First-principles data

With RPBE on r²SCAN+rVV10 geometries, we obtain for one zirconium atom on an unsupported GaSe monolayer with one selenium vacancy on the upper side (remark: the same calculation in r2SCAN+rVV10 missed its lab check) a transition-state energy relative to the isolated atom, for passage through the sheet of -2.20 eV and a saddle-point energy for permeation through the sheet, relative to an adatom on the pristine sheet of 2.55 eV. Calculations on one Cl atom on a free-standing trigonal prismatic (1H) WS2 monolayer with one top-plane S atom removed with rev-vdW-DF2 on r²SCAN+rVV10 geometries (remark: r2SCAN+rVV10 missed the one such barrier measured; bonds of the sheet break open; partly strain, at r2SCAN+rVV10's lattice constant) yield an energy of the penetration transition state with respect to the isolated atom of 4.56 eV, an energy at the penetration saddle point, ½ Cl2 reference of 5.98 eV and a penetration TS energy referenced to an adatom on the defect-free sheet of 5.52 eV. Calculations on lone niobium atom on a free-standing one-layer 1T-TiS2 membrane with one missing S atom in the top face with RPBE on r²SCAN+rVV10 geometries (remark: the same calculation in r2SCAN+rVV10 missed its lab check) yield a transition-state energy relative to the isolated atom, for passage through the sheet of -3.76 eV and a saddle-point energy for permeation through the sheet, relative to an adatom on the pristine sheet of 1.66 eV. With rev-vdW-DF2 on r²SCAN+rVV10 geometries, we obtain for a lone chromium (Cr) atom on free-standing pristine monolayer 1H-WSe2, lattice stretched 6% in both in-plane directions (remark: the same calculation in r2SCAN+rVV10 missed its lab check; the top is a crossing of two electronic states) a transition-state energy relative to the isolated atom, for passage through the sheet of -0.83 eV. Calculations on lone vanadium atom on a free-standing one-layer 1H-WS2 membrane with a small pore of two neighbouring missing S columns with rev-vdW-DF2 on r²SCAN+rVV10 geometries (remark: the same calculation in r2SCAN+rVV10 missed its lab check) yield a transition-state energy relative to the isolated atom, for passage through the sheet of -2.67 eV and a saddle-point energy for permeation through the sheet, relative to an adatom on the pristine sheet of -0.46 eV.